Computed values

At the DFT-HSE06 level, barium ruthenium phosphide (BaRuP) (P4/nmm) shows a calculated E_g of 0.0 eV.